DFT results

We ran PBEsol on the band of the umbrella of CH3 bonded to N (2 modes per cell) at the reacting site after the step SiMe3(NMe2) → SiMe3* + NMe2* on bare α-Al2O3(0001) (1.4 nm² cell) (remark: not checked against measurements; the product may have lower forms) and found that its infrared intensity (per cell, field normal to the surface) is 0.5 km/mol.